crystal  space group  system  method  remark  binding energy E$_{b}$ (positive values indicate an attractive interaction) [eV]
cubic Cu  Fm-3m  Mo_Cu-H_i pair, 108-site cell, d$_{pair}$ = 4.04 Å, 1 host neighbor in common, CN(H–Cu) = 6  r2SCAN meta-GGA  not checked against measurements  0.049